DFT results

AgS₂O₇ in P-1, no. 2 was studied in r2SCAN and HSE06, where its frequency of the highest polar LO mode equals 1350 cm-1.
SnAg₂BaTeS₃ in P1, no. 1 was studied in r2SCAN and r2SCAN+rVV10, where its index of refraction (polarization at polar angle 80° from z, azimuth −149° from x) equals 2.470, its index of refraction (polarization at polar angle 62° from z, azimuth 116° from x) equals 2.636 and its index of refraction (polarization at polar angle 30° from z, azimuth −42° from x) equals 2.758.
Li₅NCl₂ in R-3m, no. 166 was studied in r2SCAN, where its 298 K rms displacement ⟨u_c²⟩^(1/2) of lithium atoms equals 0.142 Å, its √⟨u_⊥c²⟩ of Li at 298 K equals 0.133 Å, its 298 K rms displacement ⟨u_c²⟩^(1/2) of nitrogen atoms equals 0.096 Å, its √⟨u_⊥c²⟩ of N at 298 K equals 0.087 Å, its 298 K rms displacement ⟨u_c²⟩^(1/2) of chlorine atoms equals 0.121 Å and its √⟨u_⊥c²⟩ of Cl at 298 K equals 0.111 Å.
Within r2SCAN, MoSI in F-43m, no. 216 (T = 600 K) is found to have a lattice thermal conductivity κ_L of 2.1 W/(m K), an isotopically pure lattice thermal conductivity of 2.1 W/(m K), a κ_L at 100 nm grain size of 1.6 W/(m K), a lattice thermal diffusivity (D_lat) of 1.3 mm²/s, a volumetric heat capacity at constant volume of 1.68 MJ/(m³ K) and an anharmonic phonon linewidth as a percentage of phonon frequency (weighted by heat capacity) of 1.6.
Within r2SCAN+rVV10, C6H6N9Na3O3 in P-62c is found to have a mean Na on-site force constant of 55 N/m, a mean C on-site force constant of 880 N/m, a mean O on-site force constant of 534 N/m, a mean N on-site force constant of 609 N/m and a mean H on-site force constant of 260 N/m.
Within r2SCAN, apatite-type Sr₅P₃O₁₂Cl is found to have a frequency of the highest polar LO mode of 1102 cm-1.
Sn₂Rh₂Sr in P4/nmm, no. 129 was studied in PBEsol + SOC, where its SC gap equals 0.024 meV, its London magnetic penetration depth equals 65 nm, its coherence length in the superconducting state equals 2900 nm, its electronic heat capacity coefficient renormalised by electron-phonon coupling equals 7.9 mJ/(K² mol of formula units), its total density of states at E_F (spin up + spin down) equals 0.48 per eV per atom and its ħω_p equals 3.6 eV.
InIrRuY₂ in Imm2, no. 44 was studied in PBEsol + SOC, where its SC gap equals 0.074 meV, its London magnetic penetration depth equals 81 nm, its coherence length in the superconducting state equals 690 nm, its electronic heat capacity coefficient renormalised by electron-phonon coupling equals 9.5 mJ/(K² mol of formula units), its total density of states at E_F (spin up + spin down) equals 0.56 per eV per atom and its ħω_p equals 2.9 eV.
Al₂CaCl₈ in I4₁/acd, no. 142 was studied in r2SCAN+rVV10 (remark: without LO-TO splitting), where its top zone-centre optical mode equals 556 cm-1.
Within r2SCAN, AlBaGe in P-6m2, no. 187 is found to have an α_a (300 K) of 6.2 ppm/K, an α_b (300 K) of 6.2 ppm/K and an α_c(300 K) of 45.0 ppm/K.
alpha-V₃S (T = 600 K) was studied in r2SCAN (remark: metallic, and in good metals electrons carry most of the heat; by r2SCAN, their part is 3.9 W/(m K) at 300 K; the lattice part leaves out scattering by electrons, so may be too high), where its phonon thermal conductivity along the a axis equals 4.9 W/(m K), its LTC along the b-axis equals 4.9 W/(m K) and its κ_L along c equals 5.9 W/(m K).
Within r2SCAN+rVV10, Ga₂Ca₂Se₂S₃ in P-3m1, no. 164 (T = 300 K) is found to have a lattice contribution to the thermal conductivity along a within one grain of size 100 nm of 8.5 W/(m K), an intragranular κ_lat along the b axis (grain size 100 nm) of 8.5 W/(m K) and a κ_L ∥ c (within one 100 nm grain) of 0.73 W/(m K).
Within r2SCAN, AlScLa₂O₆ in P2₁/c, no. 14 (T = 600 K) is found to have a force from third-order IFCs as % of that from second-order IFCs at classical thermal displacements of 17, a 100 × τ_4ph⁻¹/τ_total⁻¹ for heat-carrying modes of 13 and a wave-like tunneling share of κ_L in percent of 31.
Within r2SCAN + SOC, La2HfN2S2 in I4/mmm (remark: The undoped crystal's own electrons and holes change the coefficient by 10 μV/K or more up to 10¹⁸ per cm³ at 900 K, and the second set's often at heavier doping and lower temperature too. Those values hang on the gap, and on giving electrons and holes the same relaxation time. r2SCAN usually makes a gap too narrow. HSE06 gives these bands a gap of 1.62 eV) is found to have a thermopower of the undoped material at 600 K assuming DOS-proportional scattering of 121 μV K⁻¹ and a thermopower of the undoped material at 900 K assuming DOS-proportional scattering of 139 μV K⁻¹.
Electrons in AlVO4 in C2/m was studied in r2SCAN + SOC, where its thermoelectric power at 900 K and a carrier density of 1e+18 cm⁻³ equals -893 μV K⁻¹, its thermoelectric power at 900 K and a carrier density of 1e+19 cm⁻³ equals -695 μV K⁻¹, its thermoelectric power at 900 K and a carrier density of 1e+20 cm⁻³ equals -496 μV K⁻¹ and its thermoelectric power at 900 K and a carrier density of 1e+21 cm⁻³ equals -296 μV K⁻¹.
Cr₂P₄O₁₃ in P2₁/c, no. 14 was studied in r2SCAN+U, where its Cr RMS displacement per axis at 0 K equals 0.036 Å, its P RMS displacement per axis at 0 K equals 0.038 Å and its O RMS displacement per axis at 0 K equals 0.057 Å.